Computed values

- Sc2MnNi2 [C2/m], Fe substituting for Ni, 1 in 12: DFT-PBEsol substitution energy E_sub 0.47 eV
- 3R-GaSe, Bi_Ga center (site 1 of 2), 1 out of 14: rVV10 substitution energy E_sub 1.76 eV
- zircon-type ZrSiO4, C_Si center, 1 out of 6: DFT-HSE06 (remark: doubtful: it includes the strain energy of another functional's geometry) substitution energy E_sub 6.06 eV
- Nb1 W7 [P4/mmm], Ti_W center (site 4 of 4), 1 out of 28: DFT-PBEsol substitution energy E_sub -0.46 eV
- MgSc2Au [P4/mmm], Ag substituting for Mg, 1 in 8: DFT-PBEsol substitution energy E_sub -0.42 eV
- Sn3Se4, Bi substituting for Sn (site 1 of 2) in a sheet, 1 in 12: DFT-PBEsol substitution energy E_sub 0.15 eV
- ordered In0.875Ga0.125Se0.75S0.25 [Pm], Cl_S center (site 2 of 2), 1 out of 4: HSE06+D3(BJ) substitution energy E_sub 0.93 eV
- CuBSSe [I212121], Ga substituting for B, 1 in 10: SevenNet-0+D3(BJ) (machine-learned potential) substitution energy E_sub -0.58 eV
- Pt3 S1 Se3 Te2 [Cm], Bi_Te center (site 2 of 2), 1 out of 12: SevenNet-0 (machine-learned potential) (remark: doubtful: it includes the strain energy of another functional's geometry) substitution energy E_sub 0.18 eV
- Hf1 Ni2 Si2 [I4/mmm], Al_Ni center, 1 out of 10: DFT-PBEsol substitution energy E_sub 1.09 eV
- ordered SrAg2Sb0.5As1.5 [C222], Sn_As center (8-fold site), 1 out of 9: DFT-r2SCAN substitution energy E_sub 0.10 eV
- TiIr2Ga [P4/mmm], V substituting for Ti, 1 in 8: SevenNet-0 (machine-learned potential) substitution energy E_sub 1.24 eV